HSE06 run on FePt3 (P63/mmc), neutral H interstitial, 24-atom cell, Pt-rich (remark: doubtful: it includes the strain energy of another functional's geometry) finished: formation enthalpy = 0.51 eV
r2SCAN run on Sc₄Pd₂AgGa intermetallic (R3̄m, No. 166) finished: near-Fermi-level density of states (DOS, window half-width ≈ 0.4 eV) = 0.644 states/eV per atom
HSE06 run on Hf₃MnIr₂ intermetallic (P4/mmm, No. 123) (remark: doubtful: it includes the strain energy of another functional's geometry) finished: heat of formation = -0.59 eV/atom
LDA run on MgMn₅O₈ (magnesium manganese oxide) (I4̄m2, No. 119), Fe substitutional on Mn (site 1 of 2), 1 of 10 replaced (remark: not the ground state; doubtful: it includes the strain energy of another functional's geometry) finished: substitution energy E_sub = 0.81 eV
LDA run on NbO₂I (Pnma, No. 62), sheet, thickness of 2 layers finished: VBM depth below vacuum = 5.83 eV
PBEsol run on Hf₂PdSi₂ (hafnium palladium silicide) (C2/m, No. 12), (100) face, thickness t = 17.9 Å finished: vacuum work function = 4.21 eV
PET-OMat-S (machine-learned potential) run on Ni₂SnSb (nickel tin antimonide) (Pbcm, No. 57), (100) face, thickness t = 7.9 Å finished: specific surface energy = 1.13 J/m²
vdW-DF2 run on AgInTe₂ (silver indium telluride) (I4̄2d, No. 122), Sc substitutional on In, 1 of 8 replaced (remark: doubtful: it includes the strain energy of another functional's geometry) finished: substitution energy E_sub = -1.87 eV
PBEsol run on Ti₂CoCu intermetallic (P4mm, No. 99), (110) face, thickness t = 8.6 Å finished: specific surface energy = 1.97 J/m²
M08-HX run on alpha-WO₃ (P4/ncc, No. 130) finished: calculated max. energy gap near E_F = 5.224 eV, calculated electronic gap between occupied and empty levels = 5.224 eV [measured: WO3 (P21/c): band gap = 2.75 eV (crystalline)]
HSE06 run on RbLiBr₂ (rubidium lithium bromide) (Immm, No. 71), (100) face, thickness t = 10.7 Å finished: ⟨d_NN⟩ = 2.686 Å, z_max − z_min of the slab's atomic positions = 8.630 Å, smallest interatomic separation = 2.393 Å
optPBE-vdW run on Nb₄ZnSnC₂ (niobium zinc tin carbide) (P6̄m2, No. 187), neutral Zn-on-Sn antisite defect, relative to the pure elements, supercell of 32 atoms (remark: doubtful: it includes the strain energy of another functional's geometry) finished: formation enthalpy = -0.52 eV
optB88-vdW run on MgTi2Ir2, (101) film, about 11 Å thick (on the ordered crystal's own axes), with Co for the outermost Ir finished: near-Fermi-level density of states (DOS, window half-width ≈ 0.2 eV) = 0.812 states/eV per atom
LDA run on ferroelectric LiTaO₃, Rh substitutional on Li, 1 of 8 replaced finished: calculated electronic gap between occupied and empty levels = 0.800 eV
HSE06 run on Cs₂TcBr₄I₂ (I4/mmm, No. 139) (remark: doubtful: the run may have ended in a false, metastable or unconverged electronic or spin state) finished: near-Fermi-level density of states (DOS, window half-width ≈ 0.4 eV) = 0.546 states/eV per atom
PBEsol+DMFT run on YCoSb₂ (yttrium cobalt antimonide) (P4/nmm, No. 129) finished: largest screened d-shell local moment in the paramagnetic phase = 0.619 μ_B, largest instantaneous d-electron local moment = 1.485 μ_B, quasiparticle mass enhancement 1/Z = 2.122